Calculated properties

pre-reaction adduct in the vapor-phase ligand substitution Ga(CH3)3 + SiH3N(CH3)2 → Ga(N(CH3)2)(CH3)2 + SiH3CH3, singlet state by ωB97M-V//ωB97X-D3(BJ) (remark: not checked against measurements) → ΔH(298 K) relative to separated reactants -69.8 kJ mol⁻¹
intermediate formed when MoI4 undergoes gas-phase ligand exchange with AlCl3 to yield MoClI3 and AlCl2I, triplet state, old and new bonds both present by ωB97M-V//ωB97X-D3(BJ) (remark: not checked against measurements) → ΔH(298 K) relative to separated reactants -68.0 kJ mol⁻¹
product complex of the gas-phase ligand exchange Ti(N(CH3)2)4 + AlCl3 → Ti(N(CH3)2)3Cl + Al(N(CH3)2)Cl2, singlet state by r2SCAN-D4//ωB97X-D3(BJ) (remark: not checked against measurements) → ΔH(298 K) relative to separated reactants -186.2 kJ mol⁻¹
gas-phase SiF4 + Al(CH3)3 ligand-exchange product complex before dissociation into SiF3CH3 and Al(CH3)2F, singlet state by r2SCAN-D4//ωB97X-D3(BJ) (remark: not checked against measurements) → ΔH(298 K) relative to separated reactants -117.5 kJ mol⁻¹
intermediate in the insertion reaction SiH2Cl2 + SiH2 → SiH3SiHCl2 in the gas phase, singlet, containing both reactant and product bonds, off the reaction pathway by PW6B95-D3(BJ)//ωB97X-D3(BJ) (remark: not checked against measurements) → ΔH(298 K) relative to separated reactants -93.6 kJ mol⁻¹
gas-phase adduct of RhCl3 with HI preceding protonolysis to RhCl2I and HCl, singlet state by PBE0-D3(BJ)//ωB97X-D3(BJ) (remark: not checked against measurements; a ground state's spin is unsure) → ΔH(298 K) relative to separated reactants -56.6 kJ mol⁻¹
product complex of the gas-phase ligand exchange SiH(N(CH3)2)3 + AlH3 → SiH2(N(CH3)2)2 + AlH2(N(CH3)2), singlet state by PBE0-D3(BJ)//ωB97X-D3(BJ) (remark: not checked against measurements) → ΔH(298 K) relative to separated reactants -126.4 kJ mol⁻¹
MoCl4···CH3Cl product complex formed by gas-phase abstraction from MoCl5 by CH3, triplet state by ωB97M-V//ωB97X-D3(BJ) (remark: not checked against measurements) → ΔH(298 K) relative to separated reactants -230.9 kJ mol⁻¹
pre-reaction complex of the gas-phase ligand exchange SiH2Cl2 + AlH3 → SiH3Cl + AlH2Cl, singlet state by PW6B95-D3(BJ)//ωB97X-D3(BJ) (remark: not checked against measurements) → ΔH(298 K) relative to separated reactants -36.4 kJ mol⁻¹
the product complex of the gas-phase reaction H2O + Si(OCH3)(OSiH3)3 → Si(OH)(OSiH3)3 + CH3OH, singlet; second reactant: a molecular model of a methoxy group; surface modeled: silica by PBE0-D3(BJ)//ωB97X-D3(BJ) (remark: not checked against measurements) → ΔH(298 K) relative to separated reactants -26.3 kJ mol⁻¹
product complex of the gas-phase protolysis Cu(acac)2 + HCl → Cu(acac)Cl + Hacac, doublet; Hacac: acetylacetone (enol), acac: acetylacetonate by PW6B95-D3(BJ)//ωB97X-D3(BJ) (remark: not checked against measurements) → ΔH(298 K) relative to separated reactants -34.6 kJ mol⁻¹
reactant complex (RC) of the oxidative addition Co(CO)2(NO)(g) + SiH2Cl2(g) → CoH(SiHCl2)(CO)2(NO)(g), singlet state by ωB97M-V//ωB97X-D3(BJ) (remark: not checked against measurements; spin-contaminated) → ΔH(298 K) relative to separated reactants -43.7 kJ mol⁻¹